* InGa4As3Sb2 in R3m, Pb substituting for Ga (next to 3 As and 1 Sb), 1 in 12: DFT-HSE06 (remark: doubtful: it includes the strain energy of another functional's geometry) substitutional energy 1.31 eV
* tetragonal Zn3WZr4 in P4/mmm, Al_Zn (next to 1 W, 5 Zn and 8 Zr), site fraction 1/12: optPBE-vdW (remark: doubtful: it includes the strain energy of another functional's geometry) substitutional energy -0.37 eV
* BaAg2Sb2 in Cmme, La substituting for Ba, 1 in 6: DFT-r2SCAN substitutional energy 0.16 eV
* Hf2MnIr in Fm-3m, Ni substituting for Ir, 1 in 8: mBEEF (remark: doubtful: it includes the strain energy of another functional's geometry) substitutional energy 1.48 eV
* orthorhombic Ir6Hf5Mg in Immm: OFR2 (remark: doubtful: it includes the strain energy of another functional's geometry) formation enthalpy -0.91 eV per atom
* hexagonal Sn3Cu2(0001) surface in P6_3/mmc, thickness t = 12.6 Å: DFT-PBEsol density of electronic states g(E) within roughly 0.2 eV on either side of the Fermi level 0.514 states/eV per atom
* orthorhombic CoAsO4 in Pnc2, v_O^× (next to 1 As and 2 Co), calculated in a cell of 48 atoms: GW (G₀W₀@r2SCAN) computed widest gap in the density of states around EF 1.769 eV, computed energy gap between occupied and unoccupied states 1.769 eV
* cubic Co2MnGe in Fm-3m, Al_Mn, dopant: Al, 12.5%: OFR2 density of electronic states g(E) within roughly 0.4 eV on either side of the Fermi level 0.346 states/eV per atom, spin polarisation near the Fermi level 80.68 %, cell spin magnetic moment 36.02 μ_B, max. atomic spin moment ms 3.125 μ_B
* tetragonal PdRh2 in I4/mmm, Ni_Rh, site fraction 1/18: DFT-r2SCAN (remark: doubtful: the cells may be in different spin or electronic states, so their differences needn't come from the stated change) cell length a 2.709 Å, length of lattice vector c 11.53 Å, mean dopant-site bond length (CN = 12) 2.678 Å, relative change in mean atomic volume -0.223 %
* Ba2Ca3Ag2 in C2/m, (001) surface, 8.8 Å film: PET-MAD-S 1.6 (machine-learned potential) surface energy γ 0.53 J m-2
* L12 Pd3Cr in Pm-3m, H_i^×, 32-site supercell, μ_Cr at the Cr-rich limit: SOGGA (remark: doubtful: it includes the strain energy of another functional's geometry) defect formation energy -0.25 eV
* rhombohedral PtIr3(11-20) surface in R-3m, thickness t = 4.1 Å: DFT (LDA) (remark: doubtful: it includes the strain energy of another functional's geometry) surface energy γ 3.76 J m-2
* hexagonal SnAl5CaBa4 in P-6m2, Zn_Sn, site fraction 1/4: PET-MAD-S 1.6 (machine-learned potential) substitutional energy 2.11 eV
* cubic CuIrHfSc(110) surface in F-43m, thickness t = 6.8 Å: DFT-HSE06 density of electronic states g(E) within roughly 0.2 eV on either side of the Fermi level 0.477 states/eV per atom
* trigonal GaInTe(11-20) surface in P3m1, thickness t = 10.4 Å: DFT-r2SCAN ⟨dNN⟩ 2.845 Å, film thickness (nucleus to nucleus) 8.608 Å, shortest interatomic distance 2.781 Å
* tetragonal GaAlFe2La4C2 in I4/mmm: rMS-RPBEl (remark: doubtful) cell volume per atom 21.5 Å^3/atom
* NbPd2 in I4/mmm, (110) surface, 4.7 Å film: r2SCAN+rVV10 surface energy γ 2.11 J m-2
* Mg2PdAu4Zn in P4/mmm: mBEEF density of electronic states g(E) within roughly 0.4 eV on either side of the Fermi level 0.296 states/eV per atom
* monoclinic Fe8MoHf3 in Cm, v_Hf^× (next to 12 Fe, 1 Hf and 3 Mo), calculated in a cell of 36 atoms: DFT-r2SCAN (remark: doubtful) density of electronic states g(E) within roughly 0.4 eV on either side of the Fermi level 0.680 states/eV per atom, spin polarisation near the Fermi level 14.27 %, cell spin magnetic moment 46.96 μ_B, max. atomic spin moment ms 2.548 μ_B
* Au2MgGeS3Se in Cm: PBE0-1/3 computed energy band gap 2.68 eV
* cubic Fe4NbZr in F-43m: DFT-r2SCAN density of electronic states g(E) within roughly 0.4 eV on either side of the Fermi level 0.886 states/eV per atom, spin polarisation near the Fermi level 9.16 %, max. atomic spin moment ms 2.234 μ_B
* monoclinic In2ScYN4 in P2_1/m, Zr_Y, site fraction 1/4: DFT-r2SCAN cell length a 5.696 Å, cell parameter along the b axis 3.306 Å, length of lattice vector c 10.95 Å, mean dopant-site bond length (CN = 6) 2.293 Å, relative change in mean atomic volume -0.898 %
* tetragonal Al2Ga2InP5 in I-4m2: DFT-HSE06 computed energy band gap 2.08 eV
* rhombohedral Fe3Se4 in R-3: DFT-HSE06 max. atomic spin moment ms 2.796 μ_B; vs experiment: Fe3Se4 (monoclinic, pseudo NiAs type, C2/m): ordered moment = 2.27 μB (powder, for Fe, 4.2 K, Fe(2) site, 4(i), neutron diffraction)
* orthorhombic CuPd14Pt in Amm2, Pt_Pd^× (site 3 of 7), calculated in a cell of 48 atoms: DFT-HSE06 density of electronic states g(E) within roughly 0.4 eV on either side of the Fermi level 1.172 states/eV per atom
* orthorhombic AlAg(001) surface in Pmmn, thickness t = 18.9 Å: DFT-r2SCAN work function φ 4.02 eV
* rhombohedral TlSr2SbO6 in R-3: DFT-r2SCAN cell length a 5.897 Å, length of lattice vector c 13.98 Å
* orthorhombic Ge3O4(010) surface in Pbam, thickness t = 8.4 Å: r2SCAN+rVV10 surface energy γ 0.60 J m-2
* monoclinic In3Pt2Y2 in C2/m, v_Y^×, calculated in a cell of 28 atoms: HISS density of electronic states g(E) within roughly 0.4 eV on either side of the Fermi level 0.445 states/eV per atom
* rhombohedral In2Ti3 in R-3m: PBEsol+DMFT maximum long-time d-shell magnetic moment in the paramagnetic phase 0.432 μ_B, max. d-shell μ_inst 1.710 μ_B, mass enhancement m*/m 1.383
* tetragonal Pt2Sc2Ba in I4/mmm, Ti_Sc, site fraction 1/10: DFT-HSE06 (remark: doubtful: the average over energy may be far from the value at the Fermi level itself, and can even change the other way) density of electronic states g(E) within roughly 0.4 eV on either side of the Fermi level 0.694 states/eV per atom
* orthorhombic FeLiO3(100) surface in Pnna, thickness t = 4.8 Å: DFT-r2SCAN (remark: not the ground state) surface energy γ 1.19 J m-2